Simulation summary

r²SCAN ΔSCF on r²SCAN+rVV10 geometries run on adsorbate-free Ta (110) facet, As atom (bonded to 4 Ta of the surface) of reacted AsH3 (split into As (on Ta) and 3 × H (on Ta)), surface coverage 0.81 nm⁻² (remark: not checked against measurements; other products may be lower) finished: core-level As 3d5/2 binding-energy shift (relative to As bonded to 3 H in gaseous AsH3, after adding the adsorbate-free surface's work function) = -4.39 eV, initial-state part of the As 3d5/2 shift (relative to As bonded to 3 H in gaseous AsH3, after adding the adsorbate-free surface's work function) = -0.16 eV, final-state (screening) part of the As 3d5/2 shift (relative to As bonded to 3 H in gaseous AsH3, after adding the adsorbate-free surface's work function) = -4.23 eV
r²SCAN ΔSCF on r²SCAN+rVV10 geometries run on clean GaAs(110) slab, surface As atom (bonded to 3 Ga, and to Si of the adsorbate; 0.4 Å below the adsorbate-free surface's top heavy atom) beside reacted SiH2I2 (split into H2ISi (on As) and I (on Ga)), surface coverage 0.74 nm⁻² (remark: its lab check passed, but had no case like this; other products may be lower) finished: core-level As 3d5/2 binding-energy shift (relative to the substrate's own line) = 0.56 eV, initial-state part of the As 3d5/2 shift (relative to the substrate's own line) = 0.33 eV, final-state (screening) part of the As 3d5/2 shift (relative to the substrate's own line) = 0.23 eV